Calculated properties

- tetragonal Sc4ZrHg (#123): PBEsol minimum optical phonon frequency ω_min at the Γ point (imaginary modes negative) 57.24 cm-1
- orthorhombic TiSnTe4 (#36): r2SCAN+rVV10 formation enthalpy -0.5 eV atom⁻¹
- Ti3NbFe2 (P4/mmm): r2SCAN V/N 14 Å3/atom
- monoclinic Bi6S4Se2Te3 (#8): rev-vdW-DF2 (remark: doubtful) direction-averaged hole mass m_h (harmonic mean) 0.284 m₀
- tetragonal CrPt5 (#123): mBEEF (remark: doubtful: it includes the strain energy of another functional's geometry) formation enthalpy -0.1 eV atom⁻¹
- trigonal BaPbTeO6 (#149): HSE06 formation enthalpy -1.6 eV atom⁻¹
- Ta5Sn (Cmmm): AM05 D(E) averaged from about 0.2 eV below to about 0.2 eV above E_F 0.724 states/eV per atom
- orthorhombic YAuOS (#67): evGW@r2SCAN computed electronic band gap 1.0 eV
- triclinic C16H14IN3S2 (#1): rVV10 (remark: doubtful: the cell isn't fully relaxed) conduction-band effective mass 4.08 m₀
- rhombohedral TiSn3S8 (#166), biaxially strained by +2% in the (11-20) plane: MACE-MPA-0 (machine-learned potential) V/N 24 Å3/atom
- tetragonal Co3Al2 (#123), biaxially strained by +1% in the (001) plane: OFR2 magnetic moment per atom 0.4 Bohr magnetons per atom
- rhombohedral LaLuP2 (#166): rMS-RPBEl formation enthalpy -1.6 eV atom⁻¹